BiMnAuO₅ (Pbam, no. 55); r2SCAN+U; net magnetization 0.00 Bohr magnetons per atom
gamma-GeTe (Pnma), (100) surface; r2SCAN+rVV10; VBM depth below vacuum 4.37 eV